| formula | symmetry | system | method | remark | result |
|---|---|---|---|---|---|
| Sc4Ru2PdGa | R-3m | - | DFT-r2SCAN | - | lattice parameter along the a axis 4.584 Å; lattice parameter c 22.61 Å; D$_{calc}$ 6.758 g/cc; mean distance to the closest neighbouring atom 2.796 Å; closest atom–atom distance 2.788 Å |
| LaAuAsH(11-20) slab | P3m1, trigonal | 8.7 Å slab | DFT-HSE06 | doubtful: it includes the strain energy of another functional's geometry | surface energy per unit area 0.71 J/m2 |
| Pb$_{4}$SnSTe$_{4}$ | Cm, monoclinic | bismuth dopant on a tellurium site (Bi$_\text{Te}$) (site 4 of 4), site fraction 1/12 | vdW-DF2 | - | substitution energy E$_{sub}$ 1.50 eV |
| MgAg$_{3}$In$_{3}$(0001) slab | R-3, rhombohedral | 11.1 Å slab | DFT-PBEsol | - | surface energy per unit area 0.92 J/m2 |
| Ba$_{4}$Mg$_{2}$RhCu | P-6m2, hexagonal | neutral magnesium vacancy (V$_\text{Mg}$) (next to 3 Rh), supercell of 32 atoms | DFT-PBEsol | - | density of electronic states g(E) within roughly 0.4 eV on either side of the Fermi level 0.826 states/eV per atom |
| ordered Cs$_{1.5}$Li$_{1.5}$As | R-3m, rhombohedral | - | DFT-HSE06 | - | calculated widest band gap in the vicinity of the Fermi level 1.806 eV; calculated occupied-unoccupied gap 1.806 eV |
| Sc5Pd4Si6 | C2/m | Ti substituting for Sc (12-fold site), 1 in 10 | DFT-HSE06 | - | density of electronic states g(E) within roughly 0.4 eV on either side of the Fermi level 0.222 states/eV per atom |
| SnGe2Si2 | C2/m | (110) surface, 8.0 Å film, hydrogen-capped | DFT (LDA) | - | conduction band minimum below the vacuum level 3.46 eV |
| Ba$_{2}$LaNbO$_{6}$ | I4/m, tetragonal | - | DFT-HSE06 | - | calculated widest band gap in the vicinity of the Fermi level 4.595 eV; calculated occupied-unoccupied gap 4.595 eV |
| MgHg2S3 | Imm2 | (010) surface, 6.1 Å film | revTPSS | doubtful: it includes the strain energy of another functional's geometry | surface energy per unit area 0.22 J/m2 |
| La$_{2}$Fe$_{2}$Al$_{2}$C(010) slab | C2/m, monoclinic | 6.3 Å slab | DFT (LDA) | - | calculated band gap 0.00 eV |
| MgHfPtPd(110) slab | F-43m, cubic | 9.1 Å slab | r2SCAN+SOC | - | E$_{vac}$ − E$_{F}$ 4.13 eV |